First-principles data

Formula  Space group  Case  Functional  Remark  Result
Ru2CoNiGe4  Cm  (010) surface, 3.7 Å film  HSEsol  -  density of states within about 0.2 eV of the Fermi energy 0.561 states/eV per atom
SrGeN₂  I4̄2d  -  HSE06  -  computed largest Eg near the Fermi energy 3.914 eV; computed ε(lowest unoccupied) − ε(highest occupied) 3.914 eV
Ba₃Hf₃As₅P  Cm  -  r2SCAN  -  bulk modulus K 70 GPa
K₂HfH₂F₄  Amm2  -  PBEsol  -  E_form -2.38 eV per atom
La₃Pt₃P₂  -  thin film exposing the (001) face, ~8 Å thick, indexed on the ordered crystal's axes, outermost Pt replaced by Ag  PBEsol  -  vacuum work function 3.61 eV
Ti₅MnIr₆  P2/m  point defect Hf_Ti (next to 8 Ir and 4 Ti), 1 out of 10  r2SCAN+rVV10  not the ground state; doubtful: it includes the strain energy of another functional's geometry  energy of substitution 0.13 eV
(101̄0)-oriented ZrNi₂Sn surface  P6₃/mmc  d_slab = 11.0 Å  HSEsol  doubtful: it includes the strain energy of another functional's geometry  surface formation energy 2.37 J/m2
Li₆CoO₄  P4₂/nmc  point defect N_O, 1 out of 16  DD-RSH-CAM  -  computed largest Eg near the Fermi energy 5.590 eV; computed ε(lowest unoccupied) − ε(highest occupied) 5.590 eV; net spin magnetisation per cell 13 μB; highest spin moment of any atom 3.142 μB